First-principles data

We ran DFT (r2SCAN) on N4O2Zr5(131) surface (space group C2/m) and found that its E_vac − E_F is 2.25 eV.